{"formula": "ZnCoS2", "sg": "Pmc21", "xc": "r2SCAN+rVV10", "bulk modulus [GPa]": 79}
{"formula": "Sc10Ti4N15", "sg": "C2/m", "case": "(33-2) surface", "xc": "r²SCAN", "work function [eV]": 2.94}
{"formula": "TiVC2", "sg": "R-3m", "xc": "r²SCAN", "density ρ [g/cc]": 5.39, "crystal binding energy relative to isolated atoms [eV per atom]": 6.91, "N(E_F) [per eV per atom]": 0.40}
{"formula": "monoclinic CaTc2Ge2", "sg": "C2/m", "xc": "r²SCAN", "formation energy per atom [eV per atom]": -0.35}
{"formula": "rhombohedral AgScTe2", "sg": "R-3m", "xc": "HSE", "calculated E_g [eV]": 1.03}
{"formula": "HgIn2Te4", "sg": "R3", "case": "(4-3-11) surface", "xc": "r2SCAN+rVV10", "remark": "perhaps lowered by a distortion", "E_surf [J/m^2]": 0.42}
{"formula": "rhombohedral RbPbAt3", "sg": "R3c", "xc": "HSE06 with spin-orbit coupling", "offset of the smallest direct gap above the band gap from the HSE06 hybrid functional with spin-orbit interaction [eV]": 0.00}
{"formula": "rhombohedral SbAsTe2Se", "sg": "R3m", "xc": "r2SCAN+rVV10", "mean atomic volume [Å³/atom]": 28.8}